DFT results

compound & system & functional & remark & result \\
\hline
an adlayer of CHC on Al-terminated Al3Ta(110) & 1.4 nm² cell & RPBE//rev-vdW-DF2 & not checked against measurements; the surface itself rearranges; may be far too high, as forms that rebuild the surface were set aside & average formation energy per adsorbate with respect to CH4 and H2 gases, 10.8 adsorbates/nm² 4.29 eV \\
gaseous SiCl2(OMe2) & name: dichloro(dimethyl ether)silicon & ωB97M-V without VV10//ωB97X-D3(BJ) & not checked against measurements & mean static electronic polarizability ⟨α⟩ 13.6 Å3 \\
shandite-type Pd3Tl2S2 & at the r2SCAN equilibrium geometry & DFT (PBEsol) & - & (ρ₀λ)_a, constant mean free path 24.5 ×10⁻¹⁶ Ω m²; c-axis ρ₀λ figure of merit in the constant-mean-free-path approximation 22.7 ×10⁻¹⁶ Ω m²; ratio λ/⟨σ⟩ of mean free path to direction-averaged conductivity (constant λ) 23.9 ×10⁻¹⁶ Ω m² \\
Ru(0001) at a terrace loading of 6.0 Cl/nm² & etch step *RuOCl + *Cl → RuOCl2(g) (the Ru is an adatom, and takes Cl from the terrace), 1.01 nm² surface cell & transition-state theory on RPBE//r2SCAN+rVV10 & not checked against measurements; a higher saddle may lie on the way; the products lie above the transition state; the saddle may be that of another motion & log10 of the rate constant for crossing the barrier (in s⁻¹) at 25 °C 8.3; log10 of the rate constant for crossing the barrier (in s⁻¹) at 250 °C 9.9; log10 of the rate constant for crossing the barrier (in s⁻¹) at 600 °C 10.8 \\